Computed values

diffusion of the Si self-interstitial along the coincidence interface of tetragonal WSi2(110) with Ta-terminated WC-type TaN(0001), matched at 4:9 surface cells, rotated by 0.2°, TaN strained by 3.1% and 2.3% / PBEsol (remark: the same calculation in r2SCAN missed its lab check; an idealized interface) / migration barrier in the easiest direction minus the bulk's, plus the segregation energy -2.21 eV